1. GaN, substitutional F impurity at the N site adjacent to a substitutional F impurity at the N site, charge +1, spin 1/2, about C1 symmetry, nucleus: Ga with 1 F at 1.88 Å, 2 N at 1.92 to 1.93 Å and 1 Ga at 2.51 Å, 3.19 Å from the atom with the most spin: DD-PBE0 on HSE06 geometries (remark: this charge is never the stable one; the isotropic part lacks core polarization) isotropic ⁶⁹Ga hyperfine coupling a 1072 MHz, axial ⁶⁹Ga hyperfine coupling b (A∥ = a + 2b) 45.5 MHz